Simulation summary

When the point defect Ta_{Ga} (site 2 of 2) in monoclinic gallium sesquisulfide (space group Cc, monoclinic) (1 in 12) is calculated with r2SCAN (remark: doubtful), the largest on-site spin moment is 0.908 μB. When the (010) surface of In₂Mg (space group Cm, monoclinic) (10.0 Å film) is calculated with WC (remark: doubtful: it includes the strain energy of another functional's geometry), the surface energy γ is 0.6 J/m².